Computed values

1. B2 LaTl: mBEEF DOS within ~0.2 eV of E_F 0.787 states/eV per atom, ⟨v_F⟩ 3.556 10⁵ m/s
2. Zn₇Al (100) surface (I4/mmm, no. 139), film 3.9 angstroms in thickness: DFT-r2SCAN DOS within ~0.2 eV of E_F 0.416 states/eV per atom
3. TaPt₂S₃Se₃ (Cm, no. 8), isolated sheet, 2-layer slab: r2SCAN+D3(BJ) DOS within ~0.2 eV of E_F 0.493 states/eV per atom
4. Ta5Mo (Cmmm): DFT-r2SCAN DOS within ~0.2 eV of E_F 1.047 states/eV per atom
5. B1 neptunium monosulfide (110) surface, film 9.6 angstroms in thickness: DFT-PBEsol DOS within ~0.2 eV of E_F 3.362 states/eV per atom, spin polarization ratio near the Fermi energy 84.89 %, highest spin magnetic moment among all atomic sites 3.590 Bohr magnetons
6. SrMgZn₂Ge₂ (112̄0) surface (P3̄m1, no. 164), film 10.7 angstroms in thickness: DFT-HSE06 DOS within ~0.2 eV of E_F 0.059 states/eV per atom
7. Mg4IrPtIn2 (P-6m2), (11-20) surface, 11.5 Å film: DFT-HSE06 DOS within ~0.2 eV of E_F 0.472 states/eV per atom
8. AgCu₈ (R3̄, no. 148): DFT-PBEsol DOS within ~0.2 eV of E_F 0.301 states/eV per atom, polycrystalline shear modulus in the Voigt-Reuss-Hill approximation 47.05 GPa, Hill Young's modulus E_H 128.6 GPa, elastic tensor component C11 239.4 GPa, elastic tensor component C12 125.7 GPa, elastic tensor component C13 111.8 GPa
9. MgAg₃ (0001) surface (P6₃/mmc, no. 194), film 7.1 angstroms in thickness: BEEF-vdW DOS within ~0.2 eV of E_F 0.371 states/eV per atom
10. Hf₄Mn (110) surface (I4/m, no. 87), film 10.9 angstroms in thickness: DFT-HSE06 DOS within ~0.2 eV of E_F 0.945 states/eV per atom
11. Ti₂NbPd (110) surface (P4/mmm, no. 123), film 11.2 angstroms in thickness: optB86b-vdW DOS within ~0.2 eV of E_F 1.353 states/eV per atom
12. Ba₂Sr₆Au (Fm3̄m, no. 225): DFT-HSE06 (remark: doubtful) DOS within ~0.2 eV of E_F 1.057 states/eV per atom
13. CaLaNi₄Ge₂ (112̄0) surface (P6̄m2, no. 187), film 8.1 angstroms in thickness: DFT-PBEsol (remark: doubtful) DOS within ~0.2 eV of E_F 0.788 states/eV per atom
14. ScPdIn₂, (001) surface slab, ~11 Å thick, indexed on the ordered crystal's axes: DFT-PBEsol DOS within ~0.2 eV of E_F 0.611 states/eV per atom
15. Ti₃AgTe₆ (112̄0) surface (R3̄, no. 148), film 6.6 angstroms in thickness: N12 DOS within ~0.2 eV of E_F 0.826 states/eV per atom
16. Ba3Sr (P-6m2), (11-20) surface, 8.6 Å film: rev-vdW-DF2 (remark: doubtful) DOS within ~0.2 eV of E_F 1.490 states/eV per atom